First-principles data

When tetragonal Ba2 Bi2 O1 Sr2 [I4/mmm] is calculated with r²SCAN (remark: doubtful: the cell and its end members may not have kept one structure), the excess enthalpy over a mechanical mixture of I4/mmm Ba$_4$Bi$_2$O and I4/mmm Sr$_4$Bi$_2$O is 87.30 meV per atom. When orthorhombic Ba3 Bi2 O1 Sr1 [Immm] is calculated with LDA (remark: doubtful: it includes the strain energy of another functional's geometry), the excess enthalpy over a mechanical mixture of I4/mmm Ba$_4$Bi$_2$O and I4/mmm Sr$_4$Bi$_2$O is -15.72 meV per atom.